Calculated properties

Crystal & Space group & Case & Functional & net spin moment [μ_B/atom] \\
\hline
tetragonal KFe2As2 (101) surface & I4/mmm & 7.2 Å film & PW91 & 0.63 \\
cubic Fe2GeO4 & Fd-3m & - & LDA & 1.14 \\
cubic CoCuRh4O8 & F-43m & - & GGA-PBEsol & 0.26 \\
L10 CoPt (110) surface & - & 7.5 Å film & GGA-PBEsol & 1.17 \\
rhombohedral CuCrS2 & R3m & - & GGA-PBE & 0.75 \\
orthorhombic Co9Cu (010) surface & Amm2 & 18.8 Å film & LDA & 1.46 \\
rhombohedral TiCrCl6 & R3 & freestanding sheet, 2 layers & rev-vdW-DF2 & 0.50 \\
rhombohedral CoFe (11-20) surface & R-3m & 5.1 Å film & LDA & 2.21 \\
orthorhombic KMnFeAs2 & Cmme & - & LDA & 0.52 \\
NiAs-type CrSb (11-20) surface & P63/mmc & 6.0 Å film & GGA-PBE & 1.52 \\
trigonal CrFeS2 & P-3m1 & - & RPBE & 1.51 \\
TiVO4 & I-4m2 & (100) surface, 3.8 Å film & GGA-PBE & 0.13 \\